Computed values

Formula	Space group	Method	Mean atomic volume [Å3/atom]
GaLaTe2H2	Pmm2, no. 25	PBEsol	20.4